First-principles data

With rev-vdW-DF2, we obtain for the reaction ScCp2Cl* → Sc(cyclo[CCHCHCHCH])CpCl* + H* on Al/Sc-terminated Al3Sc(111) precovered with 2.5 (Cp) per nm² (2.03 nm² of surface per periodic cell) (remark: this method missed its lab check on clean surfaces' barriers; the surface itself rearranges) an energy of the transition state less that on the clean surface, both relative to the gas of 1.01 eV.
With optB88-vdW//rev-vdW-DF2, we obtain for dissociation of adsorbed CO into C* and O* on Si-terminated NiSi$_{2}$(111) precovered with 15.6 Si atoms nm⁻² (1.15 nm² of surface per periodic cell) (remark: the same calculation in rev-vdW-DF2 missed its lab check on clean surfaces' barriers; the barrier may be too high, as the path starts above the reactants' lowest state; the surface itself rearranges; it binds differently on the clean surface) an energy of the transition state less that on the clean surface, both relative to the gas of -0.50 eV.
With rev-vdW-DF2, we obtain for the MoSi$_{2}$(112) surface reaction MoO$_{2}$Br$_{2}$* → MoOBr$_{2}$* + O* (tetragonal structure, Si-terminated slab, 12.1 at./nm² of preadsorbed O) (1.24 nm² of surface per periodic cell) (remark: this method missed its lab check on clean surfaces' barriers; the layer has a lower arrangement that the search missed; the surface itself rearranges; may include a further rebuilding of the surface; only an estimate, as no saddle converged; it binds differently on the clean surface) an energy of the transition state less that on the clean surface, both relative to the gas of 2.04 eV.
With r2SCAN+rVV10//rev-vdW-DF2, we obtain for the reaction Si2Cl6* → 2 SiCl3* on Si-terminated CoSi2(111) precovered with 0.7 iPr-dad per nm² (1.49 nm² cell, iPr-dad: 1,4-diisopropyl-1,4-diazabutadiene) (remark: the same calculation in rev-vdW-DF2 missed its lab check on clean surfaces' barriers; only an estimate, as no saddle converged; the clean surface's cell may differ in width; the clean surface's value is doubtful) an energy of the transition state less that on the clean surface, both relative to the gas of -0.64 eV.
Calculations on the reaction C2H5* → C2H4* + H* on Al-terminated Al3Ta(110) precovered with 4.3 C2H5 per nm² (1.4 nm² of surface per periodic cell) with RPBE//rev-vdW-DF2 (remark: it binds differently on the clean surface) yield an energy of the transition state less that on the clean surface, both relative to the gas of 0.96 eV.
With optB88-vdW//rev-vdW-DF2, we obtain for the reaction Ru(EtCp)(dmpd)* → Ru(dmpd)* + (EtCp)* on Ru(10-15) precovered with 5.9 NH per nm² (1.69 nm² cell, dmpd: 2,4-dimethylpentadienyl) (remark: the same calculation in rev-vdW-DF2 missed its lab check on clean surfaces' barriers; the barrier may be far too high, as the path may not begin at the reactant's lowest pose; the saddle has no imaginary mode on a rigid slab; the layer rearranges into a higher form than its reference, and a lower one may exist; the search may have missed a lower arrangement of the layer; the clean surface's value is doubtful; it binds differently on the clean surface) an energy of the transition state less that on the clean surface, both relative to the gas of 2.43 eV.
With r2SCAN+rVV10//rev-vdW-DF2, we obtain for the reaction SiH3CH3* → SiH2CH3* + H* on Si-terminated MnP-type RhSi(011) (axes b < a < c) precovered with 4.4 CH2CHCH2 per nm² (1.58 nm² of surface per periodic cell) (remark: the same calculation in rev-vdW-DF2 missed its lab check on clean surfaces' barriers; the barrier may be too high, as the path starts above the reactants' lowest state; the saddle is mainly another motion than the bond's breaking; it binds differently on the clean surface) an energy of the transition state less that on the clean surface, both relative to the gas of 0.81 eV.
Calculations on the surface reaction SiH$_{3}$CH$_{3}$* → SiH$_{2}$CH$_{3}$* + H* over IrSi(011), Si-terminated, axes b < a < c, with a preadsorbed F density of 5.1 per nm² (1.57 nm² of surface per periodic cell) with optB88-vdW//rev-vdW-DF2 (remark: the same calculation in rev-vdW-DF2 missed its lab check on clean surfaces' barriers; the clean surface's value is doubtful) yield an energy of the transition state less that on the clean surface, both relative to the gas of -0.30 eV.
Calculations on HCHO* decomposition to CH$_{2}$* + O* over Ir(111) in the presence of coadsorbed ethylcyclopentadienyl (EtCp) at 1.9 nm⁻² (1.61 nm² of surface per periodic cell) with r2SCAN+rVV10//rev-vdW-DF2 (remark: the same calculation in rev-vdW-DF2 missed its lab check on clean surfaces' barriers; the clean surface's cell may differ in width) yield an energy of the transition state less that on the clean surface, both relative to the gas of 0.05 eV.
Calculations on RhCl3* → RhCl2* + Cl* on Rh(111) already carrying 7.9 × 10¹⁴ NH/cm² (A = 1.01 nm²) with rev-vdW-DF2 (remark: this method missed its lab check on clean surfaces' barriers; the layer rearranges into a higher form than its reference, and a lower one may exist; the clean surface's value is doubtful) yield an energy of the transition state less that on the clean surface, both relative to the gas of 1.10 eV.
Calculations on the reaction MoH2Cp2* → MoHCp2* + H* on Mo(110) precovered with 10.3 CO per nm² (1.75 nm² cell) with rev-vdW-DF2 (remark: this method missed its lab check on clean surfaces' barriers) yield an energy of the transition state less that on the clean surface, both relative to the gas of 3.09 eV.
Calculations on the reaction SiH$_{3}$CH$_{3}$* → CH$_{3}$* + SiH$_{3}$* on Co/Si-terminated CoSi(100) precovered with 1.9 (Cp) per nm² (1.56 nm² of surface per periodic cell) with optB88-vdW//rev-vdW-DF2 (remark: the same calculation in rev-vdW-DF2 missed its lab check on clean surfaces' barriers; the clean surface was searched harder than the layer; the clean surface's cell may differ in width; the clean surface's value is doubtful) yield an energy of the transition state less that on the clean surface, both relative to the gas of 0.19 eV.
With RPBE//rev-vdW-DF2, we obtain for the reaction Cu(acac)2* → Cu(CH3C(O)CHC(CH2)O)(acac)* + H* on Al-terminated θ-CuAl2(001) precovered with 16.4 H per nm² (1.83 nm² cell, acac: acetylacetonate) (remark: the barrier may be too high, as the path starts above the reactants' lowest state; the surface itself rearranges; the layer rearranges into a higher form than its reference, and a lower one may exist; may include a further rebuilding of the surface; the clean surface was searched harder than the layer; it binds differently on the clean surface) an energy of the transition state less that on the clean surface, both relative to the gas of 2.24 eV.
Calculations on the reaction Ni(CH2CHCH2)2* → Ni(CH2CHCH2)(CH2CHCH)* + H* on Ni-terminated δ-Ni2Si(100) (axes b < a < c) precovered with 5.7 Cl per nm² (1.05 nm² cell) with r2SCAN+rVV10//rev-vdW-DF2 (remark: the same calculation in rev-vdW-DF2 missed its lab check on clean surfaces' barriers; it binds differently on the clean surface) yield an energy of the transition state less that on the clean surface, both relative to the gas of 1.65 eV.
With RPBE//rev-vdW-DF2, we obtain for the reaction Ni(CH2CHCH2)2* + H* → Ni(CH2CHCH2)* + CH3CHCH2* on Al/Ni-terminated NiAl(110) precovered with 10.7 H per nm² (0.94 nm² cell) (remark: the layer rearranges into a higher form than its reference, and a lower one may exist; the clean surface was searched harder than the layer) an energy of the transition state less that on the clean surface, both relative to the gas of 0.95 eV.
With rev-vdW-DF2, we obtain for cleavage of WOCl$_{4}$* into WOCl$_{3}$* + Cl* on a tetragonal WSi$_{2}$(112) slab terminated by Si and pre-covered by 3.2 N(CH$_{3}$)$_{2}$ per nm² (1.24 nm² of surface per periodic cell) (remark: this method missed its lab check on clean surfaces' barriers; the layer rearranges into a higher form than its reference, and a lower one may exist; the clean surface was searched harder than the layer; the clean surface's value is doubtful) an energy of the transition state less that on the clean surface, both relative to the gas of 0.84 eV.